First-principles data

With GGA-PBE, we obtain for the (101) surface of MoN in I4/mmm (8.3 Å film) a work function of 4.37 eV. Experimentally, MoN (phase not stated) has a work function of 5.33 eV (capacitor top electrode material).

With MACE-MPA-0 (machine-learned potential), we obtain for tetragonal SrCaZrTiO6 in I-4, tetragonal a volume of 12.9 Å³/atom.

Calculations on a neutral native P interstitial in monoclinic Nb2AsP in Cc, monoclinic (pure-element reservoirs, 32-atom supercell) with r²SCAN yield a formation energy of 3.02 eV.

With GGA-PBEsol, we obtain for Hf substituting for Ti in TiTaC2 in P4/mmm (1 in 8) a density of states within about 0.4 eV of the Fermi level of 0.294 states/eV per atom.

With GGA-PBEsol, we obtain for a neutral vacant Fe site in monoclinic FeNiB2 in P2_1/m, monoclinic (pure-element reservoirs, 32-atom supercell) a formation energy of 2.31 eV.

Calculations on tetragonal diindium pentatelluride in I4/m, tetragonal with MACE-MPA-0 (machine-learned potential) yield a bulk modulus of 13 GPa.

With GGA-PBEsol, we obtain for a (10-10)-oriented surface of trigonal Sn2PbS3 in P-3m1, trigonal (film thickness 10.8 Å) a calculated band gap of 0.42 eV.

Calculations on a (0001)-oriented surface of hcp zinc (film thickness 4.9 Å) with GGA-PBEsol (remark: doubtful: it includes the strain energy of another functional's geometry) yield a surface energy of 0.75 J/m2. Measurements on it find a surface energy of 0.575 J/m² (hcp, single crystal, (0001) face, cleavage).